BaTaO2F3 in P4/nmm by r²SCAN, from the elastic constants => polycrystalline longitudinal sound velocity 4.52 km/s, shear-wave speed in the polycrystal 2.82 km/s, Debye characteristic temperature from elastic data 356 K
LaRu2AsP in P4/nmm by PBEsol, from the elastic constants => polycrystalline longitudinal sound velocity 4.84 km/s, shear-wave speed in the polycrystal 2.73 km/s, Debye characteristic temperature from elastic data 334 K
Ti3CoB2 in Amm2 by PBE, from the elastic constants => polycrystalline longitudinal sound velocity 7.70 km/s, shear-wave speed in the polycrystal 4.43 km/s, Debye characteristic temperature from elastic data 643 K
Ga2SnTeSe2 in P3m1 by r²SCAN+rVV10, from the elastic constants => polycrystalline longitudinal sound velocity 2.86 km/s, shear-wave speed in the polycrystal 1.63 km/s, Debye characteristic temperature from elastic data 155 K